Calculated properties

- Li2CuAlAs2 (R3m), at 10 GPa: DFT-PBEsol volume 14.7 Å³/atom
- Al2NP (P3m1, trigonal): DFT (LDA) frequency of the lowest Γ-point optical mode (negative values denote imaginary frequencies) 146.9 1/cm
- AsNbO4 (P-1): HSE06@PBE calculated E_g 3.83 eV
- InN3Sc2 (Immm, orthorhombic), under 6 GPa: DFT-PBE calculated minimum direct band gap 1.635 eV
- tantalum nitride (TaN) (P63/mmc, hexagonal): DFT (LDA) aggregate compressional wave velocity V_P 6.588 km/s, transverse wave speed c_T in a polycrystalline solid 3.823 km/s, Θ_D (elastic) 578.7 K
- Hf3Si5C8 (P-4): PET-OMAD-S (machine-learned potential) frequency of the lowest Γ-point optical mode (negative values denote imaginary frequencies) 83.72 1/cm
- Mo2NbP4Ta (Amm2, orthorhombic), +3% biaxial strain in (001), no Poisson relaxation: DFT-PBEsol DOS near E_F (about ±0.2 eV) 0.510 states/eV per atom
- Cd2MgO4Zn (Pm, monoclinic): MACE-MPA-0 (machine-learned potential) (remark: without LO-TO splitting) highest-frequency Γ mode without LO–TO splitting 514 1/cm
- Ca2O6SnTi (P4/mmm, tetragonal): SCAN (remark: doubtful) electron band mass 0.71 m0
- AlB2N3 (Cmc21, orthorhombic), under 16 GPa: DFT-PBE volume 7.0 Å³/atom
- AlGa3O6 (R3, rhombohedral): DFT-r2SCAN harmonic mean of the directional hole effective masses 1.492 m0
- wurtzite BAs (P63mc), +1.2% biaxial strain in the (0001) plane: DFT-PBEsol static dielectric constant κ 9.9